Simulation summary

When substitutional C on the Ga site near the interface of Si3N4 on the polar faces of GaN (3.7 Å from the Si3N4/Ga-face GaN(0001) interface (interface 1), on the GaN side) is calculated with hybrid DFT (HSE06) (remark: one site in one model; shallow levels aren't counted), the charge state with minimum formation energy at the GaN VBM is 2 e and the q(EF = E_CBM), GaN is 0.00 e.
When a nitrogen dangling bond with three Ga neighbours plus an added F atom, near the interface of SiO2 grown on the polar faces of GaN (1.1 Å from the SiO2/N-face GaN(000-1) interface (interface 2), on the GaN side) is calculated with DFT (r2SCAN) (remark: one site in one model; shallow levels aren't counted; a lower structure may be missing; the passivant doesn't stay bonded at the defect; the defect moves or rebonds away from this site; the carrier is trapped on other atoms nearby), the charge state with minimum formation energy at the GaN VBM is 1 e and the q(EF = E_CBM), GaN is -2 e.